First-principles data

| compound | symmetry | case | theory | remark | result |
|---|---|---|---|---|---|
| aluminium nitride | - | diffusion of interstitial hafnium, path: the lowest for long-range travel within one plane, charge +2 | DFT (PBEsol) | a rival form or path lies close; not checked against measurements | activation volume for migration (positive when the barrier increases with pressure) -0.2 Å^3; ∂Em/∂ε_biax in the (001) plane, tensile strain positive -64 meV/%; lower limit over orientations of the slope of hopping barrier versus tensile strain, uniaxial loading along [100] -63 meV/%; (∂Em/∂ε)_max over orientations, uniaxial stress along [100], tension positive 41 meV/% |
| Cl-terminated Ge(111) (one Cl per surface Ge atom) | - | etch step (*Ge)3GeCl + HF(g) → (*Ge)2GeClF + *GeH (HF breaking the Ge-Ge back bond), 1.25 nm² cell | r²SCAN+rVV10 | its k-points omit Γ, so the gap may be too wide | E_HOMO (slab, before reaction, vs. vacuum) -6.27 eV; position of the slab's lowest empty level prior to reaction, with the vacuum level set to zero -4.91 eV |
| CHNH* dissociation into CH* and NH* on Ru(101̄5) | - | - | r²SCAN+rVV10//rev-vdW-DF2 | the same calculation in rev-vdW-DF2 missed its lab check | intrinsic activation energy of the surface step, from the adsorbed reactant 0.89 eV |
| Sn-doped Σ9 (221)[11̄0] symmetric tilt grain boundary in bcc Mo | - | most stable site, one solute atom per 0.89 nm² | r2SCAN meta-GGA | - | minimum Sn-Mo distance from the solute 2.83 angstrom; Bader partial charge of the Sn impurity atom -0.05 e; Voronoi volume of the Sn solute 19.8 Å^3 |
| bare amorphous InGaZnO4 | - | surface Zn atom (bonded to 4 O; 1.8 Å below the adsorbate-free surface's top heavy atom) beside reacted AlMe2Cl (split into CH3AlCl (on O) and CH3 (on O)), coverage 0.86 per nm² | PBEsol ΔSCF on r²SCAN+rVV10 geometries | its lab check passed, but had no case like this; one small patch, and a learned potential made the glass; its calibration, in a metal, may not carry over; other products may be lower | zinc 2p3/2 ionisation energy referred to the adsorbate-free surface's vacuum level after calibration against a single measured line 1027.22 eV |
| H-terminated Si(110) (one H per top-layer Si atom) | - | surface Si atom (bonded to 4 Si; 1.9 Å below the surface's top heavy atom; one of 12 alike) | r²SCAN+rVV10 | - | bonded Si–Si distance 2.35 angstrom |
| methylated amorphous SiO₂ with 2.8 × 10¹⁴ Si-CH₃/cm² and 1.4 × 10¹⁴ OH/cm² (SiOCH model) | - | reaction O-H* + HfCpCl3 → O-Hf(C5H5)Cl2* + HCl (HfCpCl3 = trichloro(cyclopentadienyl)hafnium), 1.45 nm² cell | rev-vdW-DF2//r²SCAN+rVV10 | not checked against measurements; one patch of a glass that a learned potential made; the slab may have a lower form | adsorbed-product state energy with respect to the isolated reactants -0.54 eV; ΔE, separated reactants → separated products -0.24 eV; by-product desorption energy 0.30 eV |
| Si0.5Ge0.5(100)-(2×1), with one Cl on each dimer atom | - | reaction AsH3 → AsH2* + H*, 1.22 nm² cell | r²SCAN+rVV10 | one random arrangement of the alloy | As–Si bond length of the newly formed bond in the product 2.39 angstrom; H–Ge bond length of the newly formed bond in the product 1.56 angstrom |
| Al3Sc | Pm-3m | B migration by the interstitial mechanism, at the highest saddle for diffusion in three dimensions, B next to 4 Al and 2 Sc | r2SCAN meta-GGA | rough, from a coarse k-mesh | defect relaxation volume 15.1 Å^3 |
| the gas-phase addition WO2Cl2 + SiH2Cl2 → WO(SiH2ClO)Cl3 | - | - | transition-state theory with Eckart tunneling on PBE0-D3(BJ)//ωB97X-D3(BJ) | not checked against measurements; may be far slower at low pressure | log10 rate constant (cm3 molecule-1 s-1, 100 °C, high-P limit) -21.2; log10 rate constant (cm3 molecule-1 s-1, 200 °C, high-P limit) -20.0; log10 rate constant (cm3 molecule-1 s-1, 300 °C, high-P limit) -19.2; log10 rate constant (cm3 molecule-1 s-1, 400 °C, high-P limit) -18.5 |
| gaseous TiCl(NMe2) | - | name: chloro(dimethylamido)titanium | ωB97M-V//ωB97X-D3(BJ) | - | ground-state multiplicity 3 |
| aqueous [Sn(NH3)(OH)4(H2O)] | - | distorted octahedral, singlet | ωB97M-V/SMD//B3LYP-D4 with no outer waters | - | HOMO energy level (E_HOMO) -10.624 eV; LUMO energy (may be a diffuse state) 0.312 eV; continuum solvation energy -145.5 kJ mol⁻¹; molecular dipole moment 6.55 D |
| Bi segregated at the Σ3 (112)[11̄0] symmetric tilt grain boundary in fcc Cu | - | one solute atom per 0.63 nm² | r2SCAN meta-GGA | only its sign was checked against measurements | change in ideal work of separation per segregant atom, Rice-Wang thermodynamic model, segregant remaining at its as-fractured site (negative if embrittling) -1.49 eV; change in work of separation per area, solute retained at the site exposed by cleavage -0.38 J/m^2 |
| dicobalt hexacarbonyl tert-butylacetylene adsorbed on TiN(111), with a full layer of O in the places of the next N | - | coverage 0.68 per nm², intact | r²SCAN+rVV10 | an idealized termination | net QTAIM charge of the adsorbate 0.01 e; change in surface work function due to the adsorbate 0.18 eV |
| bare monoclinic-phase ZrO₂ (1̄11) substrate | - | surface Zr atom (bonded to 5 O, and to F of the adsorbate; 1.4 Å below the adsorbate-free surface's top heavy atom) beside reacted XeF2 (split into Xe (on Zr) and 2 × F (on Zr)), coverage 0.75 per nm² | r²SCAN ΔSCF on r²SCAN+rVV10 geometries | its lab check passed, but had no case like this; other products may be lower; less sure for a transition metal in a compound | ΔBE(Zr 3d5/2) vs. the substrate peak 0.10 eV; Zr 3d5/2 initial-state shift vs. the substrate line -0.12 eV; Zr 3d5/2 final-state shift vs. the substrate line 0.22 eV |
| gaseous RuBr(CO)4 | - | name: bromotetracarbonylruthenium | ωB97M-V//ωB97X-D3(BJ) | - | rms radius of the orbital vacated by ionization without geometry relaxation 1.9 angstrom |
| bare bixbyite In2O3(111) | - | reaction In* + 3 HCl(g) + PMe3(g) → In vacancy holding 3 H + InCl3(PMe3)(g) at a top In atom (originally bonded to 5 O), 1.78 nm² cell | RPBE//r²SCAN+rVV10 | not checked against measurements; the last uptake includes an O atom's return to its site | overall ΔE per removed atom -2.64 eV |
| SiCl₄ on the fluorinated rutile GeO₂(110) surface carrying 5.6 terminal and 5.6 bridging F atoms per nm² | - | coverage 0.93 per nm², intact | r²SCAN+rVV10 | - | net QTAIM charge of the adsorbate 0.03 e; vacuum level shift upon adsorption -0.09 eV |
| o-HfO₂(100) on a-Al₂O₃ | - | O atom (bonded to 3 Hf at 1.97 to 2.22 Å; 1.9 Å into the orthorhombic HfO2 from the interface) in a stack | HSE06 hybrid DFT | one small model of the interface | ground-state IAO charge of O -0.77 e |
| W | Im-3m | free-standing 1.83 nm thick (111) film, 20 atomic layers, 300 K, current along [10-1] | PBEsol on rescaled r²SCAN geometries | not checked against measurements | ballistic conductance per unit width at E − EF = -0.2 eV 11.5 G₀/nm; ballistic conductance per unit width at E − EF = -0.1 eV 10.7 G₀/nm; ballistic conductance per unit width at E − EF = +0.1 eV 8.55 G₀/nm; ballistic conductance per unit width at E − EF = +0.2 eV 8.16 G₀/nm |
| amorphous In-Ga-Zn oxide (In:Ga:Zn = 3:1:2) | - | O atom (neighbours Ga at 1.87 Å (which has 4 O), In at 2.17 Å (5 O), In at 2.21 Å (6 O); 2.96 Å from the defect) at an O vacancy (charge 0; the missing O was bonded to 1 In, 1 Ga and 2 Zn; nearest metals Ga at 1.7 Å, Zn at 1.8 Å, Zn at 1.9 Å, In at 2.6 Å and Ga at 3.3 Å) | r²SCAN with a full core hole | such values missed their lab check; a learned potential made the glass | defect-induced shift of the same atom's O K-edge onset -0.24 eV; ΔE_centroid (O K-edge XAS, relative to the same atom without the defect) -0.25 eV |
| (0001) surface of β-Si₃N₄ with NH₂ and NH coverages of 6.0 and 6.0 nm⁻² | - | Si atom (in C4H11NSi; bonded to 2 H and N, and to N of the surface) of the adsorbed product of the step N-SiH2(NEt2)* + H → N-SiH2(NEtCHMe)* + H2 (earlier: SiH2(NEt2)2 binds at N-H and loses NEt2 as HNEt2), coverage 0.67 per nm² | r²SCAN on r²SCAN+rVV10 geometries | the product may have lower forms | net Bader charge of the silicon atom in the ground state 2.87 e; Si Bader charge (core-hole state, incl. hole charge) 2.46 e; adsorbate Bader electron gain in the core-hole state (overstates charge transfer) 0.34 |
| the first intermediate in the aqueous cleavage of the Si-N bond of Si(NHSiH3)2F-NHSiH3 (a cluster model of silicon nitride) by water (helped by HF) | - | 3 further explicit waters, etchant at 1 mol/L, associative path; at this point: adduct | B3LYP-D4/C-PCM | - | Si-N bond distance (bond to the leaving group) 1.797 angstrom; Si-O bond length (entering group) 1.911 angstrom; angle θ between the newly formed bond and the bond to the leaving group (LG) 90 ° |
| gas-phase reaction BCl2(O2CH) → BCl2 + O2CH | - | - | a collision-limit estimate on r²SCAN-D4//PBE0-D3(BJ) | not checked against measurements | log10 of the upper-bound first-order rate constant (s⁻¹) in the high-pressure limit at 200 °C -34.8; log10 of the upper-bound first-order rate constant (s⁻¹) in the high-pressure limit at 300 °C -25.5; log10 of the upper-bound first-order rate constant (s⁻¹) in the high-pressure limit at 400 °C -18.9 |
| Sn_In-H complex near the amorphous Al₂O₃/bixbyite In₂O₃(001) interface | - | 6.6 Å into the bixbyite In2O3 from interface 1 | r2SCAN meta-GGA | one site in one model; this method missed its lab check | d(O-H), q = +2 0.986 angstrom; oxygen–hydrogen harmonic stretching wavenumber, charge state +2 3315 cm⁻¹; anharmonic O–H stretch-mode frequency at charge state +2 3036 cm⁻¹; harmonic O–D stretching frequency, charge state +2 2414 cm⁻¹; anharmonic O-deuterium stretching vibrational frequency in the +2 charge state 2266 cm⁻¹ |
| rearranged form of bare C54-TiSi2(001), after adsorbing 0.6 Cl per nm² | - | reaction Cl(g) → Cl(surface), 1.57 nm² cell | rev-vdW-DF2//r²SCAN+rVV10 | not checked against measurements; a rebuilt layer, which a real surface needn't reach | integral reaction energy at this coverage, averaged from zero coverage -4.03 eV |
| metallic lithium | Im3̄m, cubic | r2SCAN structure | LAK + Boltzmann transport with a constant mean free path | not checked against measurements | transverse orbital magnetoresistance ratio averaged over three axes for field times mean free path of 100 T nm 0.002 %; transverse orbital magnetoresistance ratio averaged over three axes for field times mean free path of 1000 T nm 0.11 %; orbital Δρ/ρ (B ∥ I, three-axis average, Bℓ = 100 T nm) 0.001 %; orbital Δρ/ρ (B ∥ I, three-axis average, Bℓ = 1000 T nm) 0.094 % |
| 3C-SiC | F-43m | O on C's site, 3C polytype, charge +1, spin 1/2, about Td symmetry, nucleus: O with 4 Si at 1.99 to 2.02 Å, part of the defect, 1.99 Å from the atom with the most spin | PBEsol on HSE06 geometries | the cell is far too small for this state | isotropic part of the ¹⁷O hyperfine tensor -100 MHz; uniaxial hyperfine constant b of the oxygen-17 nucleus (A∥ = a + 2b) 0.00 MHz; ¹⁷O nuclear quadrupole coupling e²Qq/h 0.00 MHz; N↑ − N↓ in the atom's Voronoi cell 0.019 electrons |
| freestanding (100)-oriented HfO₂ thin film 2 cation layers thick, cut from the ferroelectric orthorhombic Pca2_1 phase | - | polar axis c, with 2 H2O taken up on each face per 25 Å² cell | r²SCAN+rVV10 | not checked against measurements | tensile (+) or compressive (−) surface stress along the cell's 5.01 Å axis 0.77 N/m; surface stress component perpendicular to the 5.01 Å axis (positive in tension) -1.21 N/m; shear surface stress along the 5.01 Å cell edge (absolute value) 1.25 N/m |
| gas-phase reaction Ca(NEt2)2 → Ca(NEt2) + NEt2 | - | - | PBE0-D3(BJ) | - | R(Ca-N_LG) in the reactant, LG = leaving group 2.189 angstrom; total WMBO to the leaving ligand 0.36; relaxed force constant of the bond that breaks 160 N/m; Q_Bader(L), L = leaving ligand, reactant geometry -0.78 e; electronic dissociation energy to unrelaxed fragments 282 kJ mol⁻¹ |
| gas-phase reaction [Ag(OH)]2 → 2 Ag(OH) | - | - | a collision-limit estimate on r²SCAN-D4//PBE0-D3(BJ) | not checked against measurements | log10 of the upper-bound first-order rate constant (s⁻¹) in the high-pressure limit at 200 °C -1.2; log10 of the upper-bound first-order rate constant (s⁻¹) in the high-pressure limit at 300 °C 2.0; log10 of the upper-bound first-order rate constant (s⁻¹) in the high-pressure limit at 400 °C 4.3 |
| bare Pt(111) | - | reaction Hf(NMe2)4 → Hf(NMe2)3* + NMe2* (Hf(NMe2)4 = tetrakis(dimethylamido)hafnium) at a full inhibitor layer of butanethiol (bound by BuSH → C4H9S* + ½ H2; 5.4 per nm²), 1.67 nm² cell, gas at 10 Pa | transition-state theory on rev-vdW-DF2//r²SCAN+rVV10 | not checked against measurements; a surface atom is drawn up, over an unknown barrier; from a constrained structure, not a true saddle; with estimated vibrations | log10[k(250 °C)/s⁻¹] for the adsorbed precursor state reacting -27.9 |